Calculated properties

## Sr<sub>2</sub>PtZn<sub>3</sub>Ga<sub>4</sub> in C222, No. 21, Al-on-Zn substitution (Al<sub>Zn</sub>) (5-fold site), 1 out of 9
PET-OMAD-S (machine-learned potential) results
substitution energy E<sub>sub</sub>: 0.10 eV

## AgInGeS4 in I-4, P substituting for S, 1 in 20
LDA results
remark: doubtful: it includes the strain energy of another functional's geometry
substitution energy E<sub>sub</sub>: 1.98 eV

## Hf<sub>2</sub>TiSSe<sub>5</sub> in P3m1, No. 156, As-on-S substitution (As<sub>S</sub>), 1 out of 4
PET-OMat-S+D3(BJ) (machine-learned potential) results
substitution energy E<sub>sub</sub>: 2.58 eV

## Pt3In2 in P63/mmc, Ga substituting for Pt, 1 in 24
HSE results
remark: doubtful: it includes the strain energy of another functional's geometry
substitution energy E<sub>sub</sub>: 0.56 eV

## Sr<sub>3</sub>Ga<sub>2</sub>As<sub>4</sub> in C2/c, No. 15, Na-on-Sr substitution (Na<sub>Sr</sub>) (6-fold site), 1 out of 12
PET-MAD-S 1.6+D3(BJ) (machine-learned potential) results
substitution energy E<sub>sub</sub>: 1.76 eV

## FeCo<sub>6</sub>P<sub>4</sub> in P-6m2, No. 187, Pt-on-Co substitution (Pt<sub>Co</sub>) (4-fold site), 1 out of 18
r²SCAN results
remark: not the ground state; doubtful: the cells may be in different spin or electronic states, so their differences needn't come from the stated change
substitution energy E<sub>sub</sub>: 0.60 eV

## Fe3Ga in Pm-3n, Mn substituting for Fe, 1 in 24
GGA-PBEsol results
substitution energy E<sub>sub</sub>: 0.29 eV

## MgScIrNi in F-43m, No. 216, Fe-on-Ir substitution (Fe<sub>Ir</sub>), 1 out of 8
PET-OMat-S (machine-learned potential) results
substitution energy E<sub>sub</sub>: 2.18 eV